Computed values

C2H7GdO8S (P-1), (01-1) surface, ending in O over H, from the bulk band edges
functional: HSE06
electron affinity χ: 1.71 eV

y-Y₂Si₂O₇, (010) surface plane, terminated by a half-occupied layer of Y over 2 O, from the bulk band edges
functional: r2SCAN
electron affinity χ: -0.48 eV

Mg(OH)F (Pnma), (100) surface, ending in F over Mg, from the bulk band edges
functional: HSE06
electron affinity χ: 1.50 eV

trigonal Ba₃TeS₂ (P3̄m1, no. 164), (101̄2) surface plane, terminated by Ba₃TeS₂ over Ba₃TeS₂, from the bulk band edges
functional: r²SCAN+rVV10
electron affinity χ: 2.37 eV

alpha-LaSc₃(BO₃)₄, (111̄) surface plane, terminated by O over 2 O, from the bulk band edges
functional: r2SCAN
electron affinity χ: 1.88 eV

anorpiment (As₂S₃), (010) surface plane, terminated by S over S and As, from the bulk band edges
functional: r²SCAN+rVV10
electron affinity χ: 4.06 eV

orthorhombic Ba₃CoRu₂O₉ (Cmcm, no. 63), (010) surface plane, terminated by a half-occupied layer of Ba₂Co₂ over O, from the bulk band edges
functional: r²SCAN+U
electron affinity χ: 2.79 eV

Au2SnF8 (P-1), (1-11) surface, ending in F over F and AuF, from the bulk band edges
functional: HSE06
electron affinity χ: 6.76 eV

orthorhombic Sm(SeO₃)Cl (Pnma, no. 62), (101) surface plane, terminated by O over Se, from the bulk band edges
functional: HSE06
remark: 4f levels left out
electron affinity χ: 2.44 eV

NaBaPdH3 (P63/mmc), (10-11) surface, ending in half a plane of Na over BaH, from the bulk band edges
functional: r2SCAN
electron affinity χ: 0.77 eV

rhombohedral Th₃N₄ (R3̄m, no. 166), (0001) surface plane, terminated by N over Th, from the bulk band edges
functional: HSE06
electron affinity χ: 2.47 eV

BiCuMgS3 (P21/m), (001) surface, ending in S over S and Mg, from the bulk band edges
functional: r2SCAN
electron affinity χ: 4.40 eV

DyMoO4Cl (C2/m), (100) surface, ending in O over Cl and Mo, from the bulk band edges
functional: HSE06
remark: 4f levels left out
electron affinity χ: 5.88 eV

Ca2SiB2O7 (P-421m), (201) surface, ending in 2 O over O, from the bulk band edges
functional: HSE06
electron affinity χ: -0.01 eV

LaAgO2 (P63/mmc), (11-20) surface, ending in LaAgO2 over LaAgO2, from the bulk band edges
functional: HSE06
electron affinity χ: 0.99 eV

monoclinic NaYO₂ (C2/c, no. 15), (241̄) surface plane, terminated by NaYO₂ over NaYO₂, from the bulk band edges
functional: HSE06
electron affinity χ: -0.40 eV

orthorhombic Gd₃NbO₇ (C222₁, no. 20), (110) surface plane, terminated by O over O, O and O, from the bulk band edges
functional: r2SCAN
electron affinity χ: 3.50 eV

orthorhombic La₇GdO₁₂ (I2₁2₁2₁, no. 24), (011) surface plane, terminated by Gd over 3 O, from the bulk band edges
functional: HSE06
electron affinity χ: 0.29 eV

tetragonal Li₄NpO₅ (I4/m, no. 87), (101) surface plane, terminated by Li over O, from the bulk band edges
functional: HSE06
electron affinity χ: 2.08 eV

KPO2F2 (Pnma), (100) surface, ending in half a plane of F over PO2, F, K, half a plane of F and K, from the bulk band edges
functional: HSE06
electron affinity χ: 2.15 eV

hexagonal BaAgP (P6₃/mmc, no. 194), (101̄1) surface plane, terminated by a half-occupied layer of Ba over Ag, from the bulk band edges
functional: r²SCAN+rVV10
electron affinity χ: 1.88 eV

monoclinic CuC₄ONH₇Cl (C2/m, no. 12), (010) surface plane, terminated by 2 H over Cl, from the bulk band edges
functional: HSE06
electron affinity χ: 2.26 eV

triclinic C₁₀H₈CoN₆O₄S₂ (P1̄, no. 2), (111) surface plane, terminated by H (out of CHN) over H and C, from the bulk band edges
functional: r²SCAN+rVV10
electron affinity χ: 4.29 eV

NASICON-type AgSn₂(PO₄)₃, (011̄2) surface plane, terminated by a half-occupied layer of AgO₂ over PO₂, from the bulk band edges
functional: HSE06
electron affinity χ: 4.46 eV